Calculated properties

We ran DFT (r2SCAN) on Bi₃O₄At in P4/mmm and found that its ΔE_f is -1.17 eV atom⁻¹.
When Ti2TaTe6 in C2/m is calculated with r²SCAN+rVV10, the ΔE_f is -0.69 eV atom⁻¹.